2H-AlN, Hf_Al–C_N, charge +1, spin 1/2, about C3v symmetry, nucleus: Al with 4 N at 1.89 to 1.90 Å, 2.87 Å from the atom with the most spin
functional: r2SCAN on HSE06 geometries
quadrupole coupling eQVzz/h of ²⁷Al: 1.81 MHz
net spin on the atom (in its Voronoi cell): -0.002 electrons